Simulation summary

We ran r2SCAN on Nb3KO8 (space group No. 65) and found that its net magnetic moment is 0.00 μB per atom.

We ran r2SCAN+rVV10 on Hf12Ta2CdGa4C8Bi4 (space group No. 10) and found that its mean surface energy of the equilibrium shape is 0.47 J/m², its share of the equilibrium shape on its main form of face is 82 %, its flatness of the equilibrium shape is 8.04, its elongation of the equilibrium shape is 1.01 and its sphericity of the equilibrium shape is 0.48.

When ScLaS3 (space group No. 62) is calculated with evGW0 from r2SCAN, the least direct gap by evGW0 is 3.79 eV.

We ran r2SCAN+rVV10 on BiSbTe3 (space group No. 156) and found that its density is 6.87 g/cm³, its energy above competing phases is 7 meV/atom and its cohesive energy is 2.76 eV/atom.

We ran r2SCAN on Mo2Ba3O6N2 (space group No. 166) and found that its electronic permittivity by r2SCAN is 3.93.

When the (010) surface of Zn3Al6SiP4Se8 (space group P2) is calculated with r2SCAN, the surface energy is 0.49 J/m².

We ran r2SCAN+rVV10 on Tl4SeCl2 (space group No. 122) and found that its bulk modulus is 26 GPa.

When Co6Sc2B (space group No. 139) is calculated with r2SCAN, the formation energy is -0.18 eV per atom.